Simulation summary

ordered MnCoAl1.5In0.5 (Fmmm) / DFT-PBE / mean distance from In to its 8 nearest neighbours: 2.580 Å